Simulation summary

With DD-r²SCAN, we obtain for the V_Ga-S_O complex in β-Ga2O3 (on the Ga site with 4 O neighbours at a mean 1.84 Å and the O site with 3 Ga neighbours at a mean 1.91 Å, net spin 1 μB at charge -2 and 0 μB at charge -3) (remark: one charge is never the lowest (negative U); the host also self-traps holes; from an extrapolated curve; such barriers missed their lab check, and real ones can be far lower) a classical capture barrier from the configuration-coordinate curves (hole capture at charge -3) of 2.20 eV.